Calculations on Pd2Si2Y (I4/mmm, #139) with r2SCAN + Boltzmann transport (remark: this method missed its lab check) yield an electron mean free path at 295 K, as ρλ over the phonon-limited resistivity (along a) of 7.18 nm, an electron mean free path at 295 K, as ρλ over the phonon-limited resistivity (along c) of 8.80 nm, a current-weighted electron mean free path at 295 K (along a) of 8.28 nm and a current-weighted electron mean free path at 295 K (along c) of 9.48 nm.
With PBEsol + Boltzmann transport, we obtain for TiAl3-type Pd3Ta (remark: the same calculation in r2SCAN missed its lab check) an electron mean free path at 295 K, as ρλ over the phonon-limited resistivity (along a) of 16.0 nm, an electron mean free path at 295 K, as ρλ over the phonon-limited resistivity (along c) of 14.8 nm, a current-weighted electron mean free path at 295 K (along a) of 16.7 nm and a current-weighted electron mean free path at 295 K (along c) of 16.4 nm.
Calculations on CrB-type BNb with r2SCAN + Boltzmann transport (remark: this method missed its lab check) yield an electron mean free path at 295 K, as ρλ over the phonon-limited resistivity (along a) of 15.3 nm, an electron mean free path at 295 K, as ρλ over the phonon-limited resistivity (along b) of 14.9 nm, an electron mean free path at 295 K, as ρλ over the phonon-limited resistivity (along c) of 15.4 nm, a current-weighted electron mean free path at 295 K (along a) of 16.9 nm, a current-weighted electron mean free path at 295 K (along b) of 16.3 nm and a current-weighted electron mean free path at 295 K (along c) of 16.6 nm.
Calculations on CPbTi2 MAX phase with RPBE + Boltzmann transport (remark: the same calculation in r2SCAN missed its lab check) yield an electron mean free path at 295 K, as ρλ over the phonon-limited resistivity (along a) of 6.22 nm, an electron mean free path at 295 K, as ρλ over the phonon-limited resistivity (along c) of 5.90 nm, a current-weighted electron mean free path at 295 K (along a) of 6.84 nm and a current-weighted electron mean free path at 295 K (along c) of 6.45 nm.
With RPBE + Boltzmann transport, we obtain for Ta3B2 (P4/mbm) (remark: the same calculation in r2SCAN missed its lab check) an electron mean free path at 295 K, as ρλ over the phonon-limited resistivity (along a) of 15.1 nm, an electron mean free path at 295 K, as ρλ over the phonon-limited resistivity (along c) of 16.2 nm, a current-weighted electron mean free path at 295 K (along a) of 16.4 nm and a current-weighted electron mean free path at 295 K (along c) of 17.0 nm.
With PBEsol + Boltzmann transport, we obtain for AlNbRu2 (Fm-3m, #225) (remark: the same calculation in r2SCAN missed its lab check; it has a gap in HSE06, so may be no metal) an electron mean free path at 295 K, as ρλ over the phonon-limited resistivity of 31.7 nm and a current-weighted electron mean free path at 295 K of 33.7 nm.
With r2SCAN + Boltzmann transport, we obtain for L12 ZrIr3 (Pm-3m) (remark: this method missed its lab check) an electron mean free path at 295 K, as ρλ over the phonon-limited resistivity of 9.21 nm and a current-weighted electron mean free path at 295 K of 11.5 nm.
Calculations on MgPPd5 (P4/mmm, #123) with r2SCAN + Boltzmann transport (remark: this method missed its lab check) yield an electron mean free path at 295 K, as ρλ over the phonon-limited resistivity (along a) of 17.2 nm, an electron mean free path at 295 K, as ρλ over the phonon-limited resistivity (along c) of 16.1 nm, a current-weighted electron mean free path at 295 K (along a) of 19.0 nm and a current-weighted electron mean free path at 295 K (along c) of 17.2 nm.
With r2SCAN + Boltzmann transport, we obtain for Ag2Si2Sr (I4/mmm, #139) (remark: this method missed its lab check) an electron mean free path at 295 K, as ρλ over the phonon-limited resistivity (along a) of 14.7 nm, an electron mean free path at 295 K, as ρλ over the phonon-limited resistivity (along c) of 16.5 nm, a current-weighted electron mean free path at 295 K (along a) of 15.3 nm and a current-weighted electron mean free path at 295 K (along c) of 16.5 nm.
With PBEsol + Boltzmann transport, we obtain for fluorite-type PtGa2 (Fm-3m) (remark: the same calculation in r2SCAN missed its lab check) an electron mean free path at 295 K, as ρλ over the phonon-limited resistivity of 7.39 nm and a current-weighted electron mean free path at 295 K of 7.89 nm.
With r2SCAN + Boltzmann transport, we obtain for Cu3Au-type InMg3 (remark: this method missed its lab check) an electron mean free path at 295 K, as ρλ over the phonon-limited resistivity of 15.7 nm and a current-weighted electron mean free path at 295 K of 16.5 nm.
With RPBE + Boltzmann transport, we obtain for AlCu2Ti (Fm-3m, #225) (remark: the same calculation in r2SCAN missed its lab check) an electron mean free path at 295 K, as ρλ over the phonon-limited resistivity of 7.02 nm and a current-weighted electron mean free path at 295 K of 7.17 nm.